First-principles data

At the r2SCAN level, La3In2Ga3O12 (Ia-3d, cubic) shows a shear modulus of 65.2 GPa, an E-modulus of 171 GPa, a Poisson's ratio ν of 0.31, a crystallographic density Dx of 6.39 g/cc, a B of 149 GPa and a universal anisotropy index A^U of 0.02.

According to r²SCAN+U+rVV10, Rb3Tl3MnCl8 (R-3m, rhombohedral) has a magnitude of the Mn spin magnetic moment with spin-orbit coupling of 4.54 μ_B and a net spin moment with SOC of 5.00 μB per formula unit.

According to r2SCAN, TiW (Pmmn, orthorhombic) has a DOS at EF with SOC of 1.00 per eV per atom and an E_coh with spin-orbit coupling of 6.11 eV/atom.

According to r2SCAN, Hf6Co5Pt (Cmmm, orthorhombic) has a magnitude of the Co spin magnetic moment with spin-orbit coupling of 1.56 μ_B, a magnitude of the Pt spin magnetic moment with spin-orbit coupling of 0.16 μ_B and a net spin moment with SOC of 6.25 μB per formula unit.

According to r²SCAN+U, Cr2F5 (C2/c, monoclinic) has a mean Cr Bader volume of 9.6 Å^3 and a mean F Bader volume of 14.0 Å^3.

According to r2SCAN, TaO2 (I4_1/a, tetragonal) has a bulk-to-shear modulus ratio of 2.62, a longitudinal wave velocity of 6.15 km s⁻¹, a S-wave velocity VS of 3.09 km s⁻¹, an average speed of sound of 3.47 km s⁻¹, a Debye temperature θD of 456 K and a theoretical minimum κL of 1.3 W m-1 K-1.

According to r²SCAN+SOC, Li2Ti3O7 (P21/m) has a valence-band spin splitting of 0.00 meV, a valence-band spin-splitting strength αv of 0.00 eV Å, a spin-orbit-induced spin splitting in the conduction band of 0.00 meV and a conduction-band spin-splitting coefficient α of 0.00 eV Å.

According to r²SCAN+rVV10, K3Sm2SbTe6 (C2/m, monoclinic) has an effective electron mass at 4° to the ab-plane normal of 0.89 m_0, an electron effective mass at 4° from the a axis of 1.5 m_0 and a me*[010] of 2.6 m_0.